crystal & space group & system & functional & remark & result \\
\hline
gas-phase reaction cyclo[CH2CH2CH2CH2CH2] → cyclo[CH2CH2CH2CHCH] + H2 & - & - & ωB97M-V//PBE0-D3(BJ) & this method missed its lab check on main-group barriers & activation enthalpy at 298 K (one step) 483.7 kJ/mol \\
TiSi$_2$ & Fddd & Ru$_{\mathrm{Ti}}$ defect, rich limits from the elemental reference phases or the onset of spontaneous vacancy formation, neglecting secondary compound phases & PBEsol on r2SCAN geometries & not checked against measurements & solution energy (Ti-rich, Ru from bulk Ru) 0.40 eV; solution energy (Si-rich, Ru from bulk Ru) -1.61 eV \\
gas-phase dissociation 1-C4H8 → CH3CH2CHCH + H & - & parent molecule: 1-butene & CCSD(T)//ωB97X-D3(BJ) & not checked against measurements & bond dissociation energy at 0 K 4.71 eV \\
atomic nitrogen on chlorine-terminated silicon (111) with one chlorine per top-layer silicon atom & - & adsorbate density 0.87 nm^-2 & rev-vdW-DF2//r2SCAN+rVV10 & not checked against measurements; a bond of the surface opens & adsorption energy (negative if bound) -4.27 eV; adsorption energy (against half a free N2 molecule) 0.89 eV \\
one Mo atom on free-standing graphene with a single C vacancy, at 2% biaxial tension & - & - & rev-vdW-DF2 on r2SCAN+rVV10 geometries & not checked against measurements; leaving the opening costs more & barrier to pass through the sheet from where it lands 3.70 eV \\
ferroelectric orthorhombic HfO$_2$ & - & Na$_{\mathrm{i}}$ defect & DD-RSH-CAM & the carriers may be the host's own; a lower state may be missing; a further charge may be stable; this method missed its lab check & only stable charge 1 e \\
GaN (wurtzite), In content 33.3% of cation sites & - & fully relaxed, single Ga$_{32}$In$_{16}$N$_{48}$ SQS, single domain & DFT-HSE06 & not checked against measurements & elastic constant C11 309 GPa; elastic constant C12 125 GPa; elastic constant C13 98 GPa; elastic constant C33 331 GPa; elastic constant C44 81 GPa \\
the gas-phase dissociation GaMe2(OMe) → GaMe2 + OCH3 & - & - & ωB97M-V//ωB97X-D3(BJ) & not checked against measurements & bond dissociation energy at 0 K 4.02 eV \\
trivalent silicon defect bonded to three oxygen atoms near the SiO$_2$/Si(001) interface in model 3 & - & 3.6 Å into the amorphous SiO2 from interface 2, total charge 0, reaction: Si• + HCl → Si-Cl + H & LC-ωPBE & one path at one site in one model; the released atom ends up bonded, not free; not checked against measurements & energy of the initial state relative to the neutral dangling bond alone and HCl in the gas 0.09 eV; energy of the transition state relative to the neutral dangling bond alone and HCl in the gas 0.50 eV; reaction energy from separated reactants to separated products -0.38 eV \\
O diffusion along the Σ3 (112)[1-10] symmetric tilt grain boundary in bcc Mo & - & - & RPBE & the same calculation in r2SCAN missed its lab check; the saddle lies below the minimum in this method, so it's no true barrier & activation energy in the easiest direction minus the bulk's 0.95 eV; activation energy in the easiest direction minus the bulk's, plus the segregation energy -0.53 eV \\
isolated Mo adatom on Ta(110) whose top layer contains Ti at a fraction of 1/4 & - & - & transition-state theory on PBEsol & not checked against measurements; the added element's arrangement is assumed & rate per path of hopping in the easiest direction (25 °C) 3.8 s⁻¹; rate per path of hopping in the easiest direction (100 °C) 880 s⁻¹; rate per path of hopping in the easiest direction (250 °C) 440000 s⁻¹; rate per path of hopping in the easiest direction (400 °C) 1.4e+07 s⁻¹ \\
monoclinic ZrO$_2$ & - & Sc$_{\mathrm{Zr}}$ defect & DD-RSH-CAM & this charge state isn't settled & distance from the Sc atom to its nearest neighbour, O (charge +3) 2.03 Å; displacement of the Sc atom from the lattice site (charge +3) 0.34 Å; distance from the Sc atom to its nearest neighbour, O (charge +2) 2.02 Å; displacement of the Sc atom from the lattice site (charge +2) 0.36 Å; distance from the Sc atom to its nearest neighbour, O (charge +1) 2.07 Å; displacement of the Sc atom from the lattice site (charge +1) 0.22 Å \\
Ru(PF$_3$)$_4$ adsorbed on Ru/Si-terminated CsCl-type RuSi(110) & - & - & r2SCAN+rVV10//rev-vdW-DF2 & the same calculation in rev-vdW-DF2 missed its lab check & formation energy (against Ru(s), HF(g), PH3(g) and H2(g)) -10.22 eV \\
low quartz (SiO$_2$) & - & Zr$_{\mathrm{Si}}$ defect, charge -1, spin 1/2, about C2 symmetry, nucleus: Si with 4 O at 1.60 to 1.62 Å, 4.96 Å from the atom with the most spin, mean of 2 alike & PBEsol on HSE06 geometries & a lower, rearranged state exists & net spin on the atom (in its Voronoi cell) 0.003 electrons \\
diffusion of the O vacancy along the (01-12) twin boundary in corundum Al2O3 & - & charge state of the defect: 0 & DFT-r2SCAN & not checked against measurements; not relaxed in its magnetic state & segregation energy from the same defect in bulk Al2O3 (negative if bound) -0.12 eV \\
OSG (SiCOH) with one methyl group per three Si atoms (modeled as Si$_{30}$C$_{10}$O$_{55}$H$_{30}$) & - & one HCl molecule, most favorable site in one cell, center to nearest glass atom 2.72 Å before insertion, shortest contact after insertion 1.79 Å for H–O & r2SCAN+rVV10 & not checked against measurements; the glass is a bond-switching model & solution energy (from the free gas, negative if bound) -0.44 eV; zero-point correction to the solution energy 0.05 eV \\
single Ti atom on freestanding monolayer 1H-MoSe$_2$ with an O_Se substitutional defect in the upper face & - & as-landed position, atom supplied from below & r2SCAN+rVV10 & this method missed its lab check & height above the sheet's mid-plane -3.14 Å \\
isolated Ag adatom on free-standing 1H-phase monolayer MoS$_2$ with one S vacancy in the top surface, strained biaxially by +6% (tensile) & - & - & r2SCAN+rVV10 & this method missed its lab check & binding energy (at its deepest site, against the free atom, positive if bound) 3.06 eV; energy relative to the free atom (at the transition state for passing through) -0.57 eV; energy relative to bulk Ag (at its deepest site) 0.10 eV; energy relative to bulk Ag (at the transition state for passing through) 2.59 eV; energy relative to an adatom on the pristine sheet (at its deepest site) -1.63 eV; energy relative to an adatom on the pristine sheet (at the transition state for passing through) 0.86 eV \\
melt-quenched amorphous InGaZnO$_4$ (quench rate 270 K/ps) & - & O atom (bonded to 1 In and 2 Zn; to 1 In, 1 Ga and 2 Zn without the defect; 2.54 Å from the defect) at an O vacancy (charge 0; the missing O was bonded to 2 In, 1 Ga and 1 Zn; nearest metals Ga at 1.5 Å, Zn at 2.2 Å, In at 2.3 Å, In at 2.8 Å and Ga at 3.3 Å) & LAK on r2SCAN geometries & such values missed their lab check; a learned potential made the glass & quadrupole coupling C_Q of ¹⁷O -3.67 MHz \\
gas-phase reaction SnMe2(NMe2)2 → SnMe2(NMe2) + NMe2 & - & - & ωB97M(2)//PBE0-D3(BJ) & not checked against measurements & bond dissociation enthalpy at 298 K 261.6 kJ/mol \\
thermal ALD of Al3Ti on Al-terminated Al3Ti(110) from Ti(CH3)Cl3, then AlH(CH3)2 & - & doses: 10 Pa for 2 s then 100 Pa for 10 s, with 5 s purges & a mean-field microkinetic model on rev-vdW-DF2 (worse than guessing on published processes) & this model missed its lab check; the model has no sink for the precursor's carbon, so any that stays limits growth; saturation is unsure, as dense layers rebuild the surface; the cycles deposit an excess of the co-reactant's metal, off the film's composition, with solid C favoured; the co-reactant alone keeps depositing its own metal & net Al growth per cycle (100 °C) 49 atoms/nm²; net Ti growth per cycle (100 °C) 1.1 atoms/nm² \\
Cu & Fm$\bar{3}$m & interstitial B paired with Si substituting for Cu, separated by 3.31 Å, 3 host atoms adjacent to both, 6 Cu around B, 108-site supercell & RPBE on rescaled r2SCAN geometries & not checked against measurements; the lone B has another site of nearly the same energy & binding energy (positive if they attract) -0.067 eV \\
gas-phase dissociative electron attachment e⁻ + Cu(acac)(N2) → Cu(acac)⁻ + N2 & - & acac: acetylacetonato & PBE0-D3(BJ)//ωB97X-D3(BJ) & not checked against measurements & thermochemical threshold energy at 0 K 0.42 eV \\
gas-phase reaction WF6 + SiF(OH)(OSiH3)2 → W(OSiF(OSiH3)2)F5 + HF & - & second reactant: a molecular model of a silanol beside a fluoride; surface modeled: silica & transition-state theory with Eckart tunneling on PBE0-D3(BJ)//ωB97X-D3(BJ) & not checked against measurements & log10 of the rate constant in cm³ molecule⁻¹ s⁻¹ (100 °C, high-pressure limit) -24.7; log10 of the rate constant in cm³ molecule⁻¹ s⁻¹ (200 °C, high-pressure limit) -22.9; log10 of the rate constant in cm³ molecule⁻¹ s⁻¹ (300 °C, high-pressure limit) -21.8; log10 of the rate constant in cm³ molecule⁻¹ s⁻¹ (400 °C, high-pressure limit) -20.9 \\
a-In-Ga-O (cation ratio In:Ga = 1:1) & - & O atom (bonded to 3 In and 1 Ga; 2.85 Å from the defect) at interstitial H (charge -1; as H on metal; nearest metals Ga at 1.7 Å, In at 2.0 Å, Ga at 3.3 Å, In at 3.3 Å and In at 3.4 Å) & DFT-r2SCAN & not checked against measurements; a learned potential made the glass; usually not the lowest form at this charge; without the cell's charged background, about 0.2 eV higher per unit of positive charge; with the core hole its sign may differ & initial-state O 1s binding-energy shift (relative to its element's mean in the defect-free film) 0.25 eV; initial-state O 1s binding-energy shift (relative to the same atom without the defect) -0.16 eV \\
gaseous HfI(NMe2) & - & name: (dimethylamido)iodohafnium & r2SCAN-D4//ωB97X-D3(BJ) & not checked against measurements; probably a little low, as the bonds to iodine come out too short & vertical electron affinity 0.61 eV; anion vertical detachment energy 0.89 eV \\
gaseous CrO2Cl & - & name: chlorodioxochromium & B2GP-PLYP-D3(BJ)//ωB97X-D3(BJ) & not checked against measurements & anion vertical detachment energy 2.86 eV \\
Ir & Fm$\bar{3}$m & unsupported nanowire of diameter 0.81 nm with its axis along [111], made, 24-atom repeat unit & RPBE on rescaled r2SCAN geometries & this method missed its lab check on elements' work functions & work function 4.84 eV \\
gas-phase reaction NbI$_5$ + HCOOH → Nb(HCOO)I$_4$ + HI & - & - & transition-state theory with Eckart tunneling on r2SCAN-D4//ωB97X-D3(BJ) & the same calculation in ωB97M-V missed its lab check on rates; overstated, as the saddle lies below the reactants; another path may be far faster & log10 of the rate constant in cm³ molecule⁻¹ s⁻¹ (100 °C, high-pressure limit) -14.5; log10 of the rate constant in cm³ molecule⁻¹ s⁻¹ (200 °C, high-pressure limit) -14.5; log10 of the rate constant in cm³ molecule⁻¹ s⁻¹ (300 °C, high-pressure limit) -14.4; log10 of the rate constant in cm³ molecule⁻¹ s⁻¹ (400 °C, high-pressure limit) -14.3 \\
1T-SnS$_2$ monolayer, free-standing, with one top-side S point vacancy and one Ag atom & - & - & r2SCAN+rVV10 & this method missed its lab check & binding energy (at its deepest site, against the free atom, positive if bound) 2.30 eV; energy relative to the free atom (at the transition state for passing through) -0.95 eV; energy relative to bulk Ag (at its deepest site) 0.87 eV; energy relative to bulk Ag (at the transition state for passing through) 2.21 eV; energy relative to an adatom on the pristine sheet (at its deepest site) -0.59 eV; energy relative to an adatom on the pristine sheet (at the transition state for passing through) 0.75 eV \\
amorphous In-Ga oxide (In:Ga = 2:1) & - & O atom (bonded to 2 In and 1 Ga; 2.22 Å from the defect) at interstitial H (charge -1; as a hydroxyl; nearest metals In at 2.4 Å, In at 2.5 Å, In at 2.6 Å, Ga at 2.8 Å and In at 3.1 Å) & LAK on r2SCAN geometries & such values missed their lab check; a learned potential made the glass; the structure isn't a minimum in HSE06; it may ionize in a larger cell; metals trap two of the electrons, and in HSE06 such forms are almost never as stable as charge +1 & quadrupole coupling C_Q of ¹⁷O 4.29 MHz \\
gas-phase ion-pair formation e⁻ + AlMe(NiPr2) → AlMe⁺ + NiPr2⁻ + e⁻ & - & - & r2SCAN-D4//ωB97X-D3(BJ) & not checked against measurements & thermochemical threshold energy at 0 K 9.32 eV \\